First-principles data

## PdH on AlGaN2(000-1)
r²SCAN results
interfacial energy σ: 0.78 J m⁻²